According to GGA-PBEsol, Bi2ZnMg2 (space group P3m1) has a wavenumber of the lowest-lying optical phonon at the Brillouin zone centre (negative if imaginary) of 43.63 cm⁻¹.
At the GGA-PBEsol level, CdKCsS2 (space group P3m1) shows a ΔE_f of -0.8 eV atom⁻¹.